Calculated properties

PBE+D3(BJ) gives ordered Mg₀.₇₅Zn₀.₂₅O (space group Pmmm) a theoretical bandgap energy of 2.8 eV.